Formula & Space group & System & Theory & Remark & Result \\
\hline
Pt2GeSi & Cm & - & PBEsol & without LO-TO splitting & maximum zone-center phonon frequency (no LO-TO splitting) 315 cm⁻¹ \\
ScTiRh4Ge4 & Cmmm & - & LDA & - & N(E) within ~0.4 eV of E$_F$ 0.606 states/eV per atom \\
As$_2$CaMn$_2$ & P$\bar{3}$m1 & - & SevenNet-l3i5 (machine-learned potential) & not the ground state & lowest q = 0 optical phonon frequency ν$_{opt}$ (minus sign if imaginary) 92.20 cm⁻¹ \\
Al$_2$As$_3$Ga & Cmc2$_1$ & - & PET-MAD-S 1.6 (machine-learned potential) & - & elastic-constant Debye temperature T$_D$ 358.3 K \\
Ga$_2$Ru & Fddd & pressurized to 3 GPa & PBEsol & - & atomic volume 13.6 Å³ per atom \\
Cs$_2$SnZn & Cmcm & - & SCAN & - & atomic volume 43.7 Å³ per atom \\
H$_6$KRhSr & F$\bar{4}$3m & +3% equibiaxial strain in (110), other strain components zero & PBEsol & without LO-TO splitting & maximum zone-center phonon frequency (no LO-TO splitting) 1870 cm⁻¹ \\
CdK$_2$O$_2$ & I4/mmm & - & MACE-MPA-0 (machine-learned potential) & - & arithmetic mean of the Voigt and Reuss shear moduli 13.41 GPa; Hill-averaged Young's modulus 34.71 GPa; c$_{11}$ 41.01 GPa; c$_{12}$ 14.89 GPa; c$_{13}$ 17.58 GPa; c$_{33}$ 85.72 GPa \\
ordered Hf$_{0.5}$Zr$_{0.5}$V$_5$ & C2/m & +0.8% equibiaxial strain in (001) & r2SCAN & without LO-TO splitting & maximum zone-center phonon frequency (no LO-TO splitting) 271 cm⁻¹ \\
NaScSe$_2$ & P$\bar{3}$m1 & - & HSE06 & - & atomic volume 23.3 Å³ per atom \\
Mo$_3$V$_2$Zr & Cmmm & - & LDA & - & N(E) within ~0.2 eV of E$_F$ 0.995 states/eV per atom \\
CoCu5 & C2/m & - & PBEsol & - & net magnetic moment μ 0.24 μB per atom \\